| Crystal | Case | Theory | Remark | ¹⁷O quadrupole coupling constant (C_Q) [MHz] |
|---|---|---|---|---|
| amorphous InGaZnO4 | O atom (bonded to 2 In, 1 Ga and 1 Zn; 3.11 Å from the defect) at an O vacancy (charge 0; the missing O was bonded to 2 In and 2 Zn; nearest metals In at 1.7 Å, Zn at 1.8 Å, In at 2.4 Å, Ga at 3.0 Å and Zn at 3.5 Å) | LAK on r²SCAN geometries | such values missed their lab check; a learned potential made the glass; includes a lasting rearrangement of the glass | 3.05 |